[PBEsol on HSE06 geometries] rutile TiO2 (space group P42/mnm), interstitial H next to interstitial H, charge 0, spin 1, about C1 symmetry, nucleus: Ti with 6 O at 1.98 to 2.04 Å, with the most spin (remark: hardly checked against measurements for such a metal; much of the isotropic part may be the PAW potential's error; the orbital term is left out, and may be large): isotropic hyperfine parameter a for ⁴⁷Ti = 6.39 MHz